Computed values

compound; space group; theory; remark; result
Pd3Ag5Au2; P-1; r2SCAN meta-GGA; -; "shortest Ag–Ag distance 2.81 angstrom; closest Pd–Au contact distance 2.82 angstrom; closest Pd–Ag contact distance 2.83 angstrom"
tetragonal CaInBi2; P4/mmm; r2SCAN+rVV10; -; "unscreened free-electron (Drude) plasma energy 6.73 eV; minimum unscreened plasma energy over polarizations 5.02 eV; energy of the lowest plasmon mode 11.87 eV; LSPR quality factor −ε′/ε″ (λ = 633 nm) 1.2; percentage of solar radiation absorbed by an opaque slab 23 %; daylight transmittance of a 10 nm film 27 %"
LaAu3Al2; Cmmm; r2SCAN meta-GGA; -; DOS(E_F) 0.42 per eV per atom
C6H6Cl2N2OPd; P21/c; r2SCAN+rVV10; -; "number of electrons in occupied 2p states per N atom 3.3; VBM-referenced center of mass of the occupied N 2p partial DOS -5.94 eV; number of electrons in occupied 1s states per H atom 0.6; VBM-referenced center of mass of the occupied H 1s partial DOS -6.36 eV; number of electrons in occupied 3p states per Cl atom 5.5; VBM-referenced center of mass of the occupied Cl 3p partial DOS -1.97 eV"
cubic HfPdPtGa; F-43m; r2SCAN meta-GGA; -; "R at λ = 450 nm 40 %; R at λ = 550 nm 38 %; R at λ = 633 nm 47 %; R at λ = 650 nm 52 %"
monoclinic Cs2Pu2O7; C2/m; r2SCAN+U; -; computed band-gap energy 1.35 eV
tetragonal NiRhPt6; P4/mmm; r2SCAN meta-GGA; -; "μ_0M_s 0.40 T; spin polarisation P(E_F) -28 %"
triclinic C7H6N6O2; P-1; r2SCAN + SOC; -; "spin-orbit-induced spin splitting in the valence band 0.00 meV; spin-splitting coefficient α_VB 0.00 eV Å; CB spin splitting 0.00 meV; CB spin-splitting coefficient α 0.00 eV Å"
tetragonal lithium strontium orthosilicate (Li2SrSiO4); I-42m; r2SCAN meta-GGA; -; "electron density-of-states effective mass 0.51 mₑ; conduction-band effective DOS at 300 K 9.1e+18 cm⁻³; energy separation to the next conduction band 0.86 eV; hole effective mass m_p* 3.1 mₑ; m*_DOS,h 4.4 mₑ; effective density of states in the valence band at 300 K 2.3e+20 cm⁻³"
orthorhombic FeGeO; Amm2; r2SCAN meta-GGA; -; "number of electrons in occupied 3d states per Fe atom 6.3; centroid of the occupied Fe 3d PDOS (E_F = 0) -4.16 eV; number of electrons in occupied 4s states per Ge atom 1.6; centroid of the occupied Ge 4s PDOS (E_F = 0) -8.12 eV; number of electrons in occupied 4p states per Ge atom 2.4; centroid of the occupied Ge 4p PDOS (E_F = 0) -4.15 eV"
monoclinic Na3Er2SbTe6; C2/m; r2SCAN+rVV10; 4f levels left out; "energy above the convex hull 4 meV atom⁻¹; density ρ 5.81 g/cm^3; formation energy with SOC -1.194 eV/atom"
rhombohedral YAg3Te3; R-3; r2SCAN+rVV10; -; "energy above the convex hull 11 meV atom⁻¹; cohesive energy per atom 3.69 eV/atom; density ρ 6.97 g/cm^3; formation energy with SOC -0.634 eV/atom"
cubic Ti6Rh7Al16; Fm-3m; r2SCAN meta-GGA; -; "mean Bader charge on titanium atoms 1.11 e; mean Bader charge on rhodium atoms -4.29 e; mean Bader charge on aluminum atoms 1.46 e"
monoclinic CoIr2; Cm; r2SCAN meta-GGA; -; heat of formation 0.02 eV/atom
cubic Bi5CuS8; F-43m; r2SCAN+rVV10; -; "energy above the convex hull 91 meV atom⁻¹; cohesive energy per atom 3.30 eV/atom; density ρ 6.14 g/cm^3; formation energy with SOC -0.226 eV/atom"
Y2Mg3Ga4; Cmce; r2SCAN meta-GGA; -; "unscreened free-electron (Drude) plasma energy 3.42 eV; minimum unscreened plasma energy over polarizations 2.66 eV; energy of the lowest plasmon mode 13.26 eV; LSPR quality factor −ε′/ε″ (λ = 633 nm) 0.25; percentage of solar radiation absorbed by an opaque slab 36 %; daylight transmittance of a 10 nm film 18 %"
KIn(TeO3)2; Pnma; r2SCAN shifted to the HSE06 gap; -; "refractive index n_a at 589 nm 1.93; b-axis refractive index at 589 nm 2.04; refractive index n_c at 589 nm 1.97"
rhombohedral Y3ScS6; R-3; r2SCAN meta-GGA; -; electronic band gap at the r2SCAN level without SOC 2.84 eV
Na2Li(NH2)3; P42/m; r2SCAN meta-GGA; -; "electron density-of-states effective mass 0.47 mₑ; conduction-band effective DOS at 300 K 8.2e+18 cm⁻³; energy separation to the next conduction band 1.28 eV; hole effective mass m_p* 8.9 mₑ; m*_DOS,h 9.9 mₑ; effective density of states in the valence band at 300 K 7.8e+20 cm⁻³"
SrAgSb2; P4/nmm; r2SCAN+rVV10; -; DOS(E_F) 0.57 per eV per atom
Ba2MgAl2As4; C2/m; HSE06 hybrid DFT; -; computed band-gap energy 0.84 eV
Li2AgHgF6; P1; HSE06 hybrid DFT; -; "computed smallest direct gap 2.92 eV; computed band gap with SOC 2.80 eV"
tetragonal EuRu2P2; I4/mmm; r2SCAN meta-GGA; -; mean atomic volume 17.4 Å³/atom
monoclinic ordered Sr0.5Ca0.5N; C2/m; r2SCAN meta-GGA; -; "elastic constant C11 84.8 GPa; elastic constant C12 26.0 GPa; elastic constant C13 38.8 GPa; elastic constant C22 109 GPa; elastic constant C23 32.4 GPa; elastic constant C33 119 GPa"